Au2YLaO4 (#187), 2/2 SL by DFT-r2SCAN (remark: doubtful) => hole mass (harmonic mean over directions) 1.422 m_e